gaseous Ir(O2CH), name: (formato)iridium; ωB97M-V//ωB97X-D3(BJ) (remark: a ground state's spin is unsure); Ir 6s share of the extra electron's orbital in the rearranged anion: 68 %; Ir 5d share of the extra electron's orbital in the rearranged anion: 24 %; share of the extra electron's orbital in the rearranged anion that lies outside the free atoms' occupied shells: 5 %; root-mean-square radius of the extra electron's orbital in the rearranged anion: 1.8 Å